First-principles data

ordered Ga0.25Sc0.25In0.5N (Cm)
functional: LAK
harmonic mean of the directional hole effective masses: 0.552 m0

ordered In0.5Al0.5N (P3m1), pressurized to 6 GPa
functional: GW (G0W0@LDA)
theoretical band gap Eg: 1.97 eV
measured: In0.5Al0.5N (alloy, wurtzite, P63mc): optical gap 2.56 eV (film, sputtered on sapphire, degenerate n-type 10^20-10^21 cm-3, Burstein-Moss shifted)

hafnium tin oxide (HfSn3O8) (Pmmm)
functional: DFT (r2SCAN)
average electron effective mass: 0.28 m0

Sn2CO6 (C222)
functional: DFT (PBE)
average electron effective mass: 0.40 m0